First-principles data

Ga vacancy with added 3 H near the interface of Al2O3 on GaN(0001), 0.8 Å into the GaN from interface 1, the Ga face, (0001), of GaN against Al2O3 / r2SCAN (remark: one site in one model; includes a wider rearrangement of the stack; not checked against measurements) / energy released on binding 3 free H atoms, EF = E_CBM of GaN 10.41 eV
Si vacancy containing 3 H atoms close to the interface between Si3N4 and the underlying Si(001), 1.2 Å into the Si from interface 1 / HSE06 (remark: one site in one model; the defect moves or rebonds away from this site; includes a wider rearrangement of the stack; a nearby site is lower; a lower state of another sort isn't counted; its depth differs with its charge; not checked against measurements) / energy released on binding 3 free H atoms at constant charge +1 9.91 eV